Calculated properties

PBEsol ΔSCF on r2SCAN+rVV10 geometries predicts that a surface O atom (bonded to H and Ga, and to Ti of the adsorbate; 0.4 Å below the adsorbate-free surface's top heavy atom; one of 2 alike) beside the adsorbed product of the step O-H* + Ti(OiPr)4 → O-Ti(OiPr)3* + iPrOH on hydroxylated β-Ga2O3(010) (5.8 terminal OH/nm², 5.8 bridging OH/nm²) (at a coverage of 0.73/nm²) (remark: its lab check passed, but had no case like this; the product may have lower forms) has an O 1s core-level binding energy (CLBE, from the surface's pre-adsorption vacuum level, aligned to one measured peak) of 537.04 eV and a ΔEB(O 1s) relative to the substrate line of 1.27 eV.
HSE06 ΔSCF on r2SCAN+rVV10 geometries gives a surface O atom (bonded to H and Ga, and to Hf of the adsorbate; donating an H bond to O; 1.4 Å below the adsorbate-free surface's top heavy atom) beside the adsorbed product of the step O-Hf(NMe2)3* + H2O → O-Hf(NMe2)2(OH)* + HNMe2 (earlier: Hf(NMe2)4 binds at O-H and loses NMe2 as HNMe2) on a-InGaZnO4 (6.9 OH/nm²) (at a coverage of 0.86/nm²) (remark: its lab check passed, but had no case like this; one small patch, and a learned potential made the glass; the surface is metastable, as it has a lower form; the product may have lower forms) an O 1s core-level binding energy (CLBE, from the surface's pre-adsorption vacuum level, aligned to one measured peak) of 536.06 eV and a ΔEB(O 1s) relative to the substrate line of 1.53 eV.
HSE06 ΔSCF on r2SCAN+rVV10 geometries gives an O atom (bonded to C, and to Si of the surface) of intact adsorbed acetylacetone (enol) on bare Si0.5Ge0.5(100), with buckled dimers (p(2×2)) (coverage 0.82 per nm²) (remark: one random arrangement of the alloy) an O 1s core-level binding energy (CLBE, from the surface's pre-adsorption vacuum level, aligned to one measured peak) of 536.72 eV.
PBEsol ΔSCF on r2SCAN+rVV10 geometries gives a surface O atom (bonded to 3 La, and to Al of the adsorbate; 0.3 Å below the adsorbate-free surface's top heavy atom; one of 2 alike) beside the adsorbed product of the step O-H* + O-AlEt2* → (O)2AlEt* + C2H6 (earlier: AlEt3 monomer binds at O-H and loses Et as C2H6) on hydroxylated hexagonal La2O3(0001), with 10.0 OH per nm² (coverage 0.83 per nm²) (remark: its lab check passed, but had no case like this; one of several forms of this termination; the surface is metastable, as it has a lower form; the product may have lower forms; a little less sure, as it converged slowly) an O 1s core-level binding energy (CLBE, from the surface's pre-adsorption vacuum level, aligned to one measured peak) of 532.71 eV.
r2SCAN ΔSCF on r2SCAN+rVV10 geometries predicts that a surface O atom (bonded to H and 2 Mo; donating an H bond to O; 0.5 Å above the adsorbate-free surface's top heavy atom) beside reacted BuPO3H2 (split into C4H10O3P (on Mo) and H (on O)) on p(2×1)-O/Mo(110) (0.5 ML, threefold hollow) (at a coverage of 0.55/nm²) (remark: its lab check passed, but had no case like this; other products may be lower) has an O 1s binding energy (referenced to the Fermi level, calibrated to one measured line) of 531.02 eV.
r2SCAN ΔSCF on r2SCAN+rVV10 geometries predicts that a surface O atom (bonded to 3 Al, and to Ta of the adsorbate; level with the adsorbate-free surface's top heavy atom; one of 3 alike) beside intact adsorbed TaF5 on bare, unpassivated (0001) surface of the α polymorph of Al2O3 (at a coverage of 0.73/nm²) (remark: its lab check passed, but had no case like this) has an O 1s core-level binding energy (CLBE, from the surface's pre-adsorption vacuum level, aligned to one measured peak) of 536.40 eV, a ΔEB(O 1s) relative to the substrate line of 1.07 eV, an initial-state O 1s chemical shift referenced to the substrate signal of 1.08 eV and an O 1s core-level shift from the substrate line (final-state part only) of -0.01 eV.
PBEsol ΔSCF on r2SCAN+rVV10 geometries gives a surface O atom (bonded to 2 Ti, and to Zr of the adsorbate; level with the adsorbate-free surface's top heavy atom; one of 2 alike) beside intact adsorbed ZrCl4 on clean (101)-oriented anatase-type TiO2 surface (at a coverage of 0.86/nm²) (remark: its lab check passed, but had no case like this) an O 1s core-level binding energy (CLBE, from the surface's pre-adsorption vacuum level, aligned to one measured peak) of 535.83 eV and a ΔEB(O 1s) relative to the substrate line of 0.16 eV.
r2SCAN ΔSCF on r2SCAN+rVV10 geometries predicts that a surface O atom (bonded to Si, and to Ga of the adsorbate; 0.3 Å below the adsorbate-free surface's top heavy atom) beside the adsorbed product of the step O-Ga(NMe2)2* + H → O-Ga(NMe2)(NMeCH2)* + H2 (earlier: Ga(NMe2)3 monomer binds at O-H and loses NMe2 as HNMe2) on α-cristobalite SiO2(101) with 4.9 single silanols per nm² (coverage 0.61 per nm²) (remark: its lab check passed, but had no case like this; the product may have lower forms) has an O 1s core-level binding energy (CLBE, from the surface's pre-adsorption vacuum level, aligned to one measured peak) of 536.84 eV, a ΔEB(O 1s) relative to the substrate line of -1.13 eV, an initial-state O 1s chemical shift referenced to the substrate signal of -0.69 eV and an O 1s core-level shift from the substrate line (final-state part only) of -0.44 eV.
r2SCAN ΔSCF on r2SCAN+rVV10 geometries gives an O atom (in C5H7O2; bonded to C, and to Rh of the surface) of the adsorbed product of the step Cu(acac)2 → Cu(acac)* + acac* on bare Rh(111) (coverage 1.01 per nm²) (remark: its lab check passed, but had no case like this; the product may have lower forms) an O 1s binding energy (referenced to the Fermi level, calibrated to one measured line) of 530.20 eV.
HSE06 ΔSCF on r2SCAN+rVV10 geometries gives a surface O atom (bonded to H and Hf, and to Al of the adsorbate; 0.1 Å above the adsorbate-free surface's top heavy atom) beside the adsorbed product of the step O-AlMeCl* + H2O → O-AlCl(OH)* + CH4 (earlier: AlMe2Cl monomer binds at O-H and loses Me as CH4) on hydroxylated m-HfO2(-111) slab with 2.3 singly coordinated and 2.3 bridge-bonded OH groups per nm² of surface (at a coverage of 0.76/nm²) (remark: its lab check passed, but had no case like this; the product may have lower forms) an O 1s core-level binding energy (CLBE, from the surface's pre-adsorption vacuum level, aligned to one measured peak) of 537.71 eV and a ΔEB(O 1s) relative to the substrate line of 2.52 eV.
r2SCAN ΔSCF on r2SCAN+rVV10 geometries gives an O atom (bonded to C, and to 2 Cu of the surface) of intact adsorbed Mo(CO)6 on clean (111) surface of Cu2O (at a coverage of 0.81/nm²) (remark: its lab check passed, but had no case like this; another termination may be more stable; the surface is metastable, as it has a lower form; partly dissociated, with a bond stretched by over 18%; includes a rearrangement of the slab; a bond of the surface opens; less sure, as electrons probably drifted into a level that the hole pulls down) an O 1s core-level binding energy (CLBE, from the surface's pre-adsorption vacuum level, aligned to one measured peak) of 536.47 eV, a ΔEB(O 1s) relative to the substrate line of 0.73 eV and an O 1s core-level shift from the substrate line (final-state part only) of 0.62 eV.
PBEsol ΔSCF on r2SCAN+rVV10 geometries gives a surface O atom (bonded to 2 H and Zn; donating an H bond to Cl, donating an H bond to O; 0.6 Å above the adsorbate-free surface's top heavy atom) beside reacted HCl (split into Cl (on Zn) and H (on O)) on hydroxylated wurtzite ZnO(0001) (5.6 bridging OH/nm²) (at a coverage of 0.92/nm²) (remark: its lab check passed, but had no case like this; the slab has an unscreened polarization field; the slab's own field lowers the top's lines by roughly 0.2 eV against the substrate's; other products may be lower) an O 1s core-level binding energy (CLBE, from the surface's pre-adsorption vacuum level, aligned to one measured peak) of 536.25 eV and a ΔEB(O 1s) relative to the substrate line of 2.72 eV.